First-principles data

SnGeSeTe [Pm]
functional: DFT-LDA
hole effective mass (harmonic mean over directions): 0.351 m0

Zn4S2TeSe [I-42m]
functional: DFT (PBEsol)
hole effective mass (harmonic mean over directions): 0.260 m0

CsSc2CAs [P4mm]
functional: DFT (PBEsol)
remark: doubtful
hole effective mass (harmonic mean over directions): 0.970 m0

CdMg3Se4 [Cm]
functional: DFT (PBEsol)
hole effective mass (harmonic mean over directions): 0.433 m0

Sn2Pd2ZrHf [P-4m2], 1 + 1 superlattice
functional: DFT (PBEsol)
hole effective mass (harmonic mean over directions): 0.540 m0

ZnMgCd2Te4 [I-4], 1 + 1 superlattice
functional: GLLB-SC
hole effective mass (harmonic mean over directions): 0.281 m0

CuLiClBr [Pm], 1 + 1 superlattice
functional: rSCAN
remark: doubtful
hole effective mass (harmonic mean over directions): 1.257 m0

Ta2AgLiO6 [R32], 1 + 1 superlattice
functional: DFT (PBEsol)
hole effective mass (harmonic mean over directions): 1.873 m0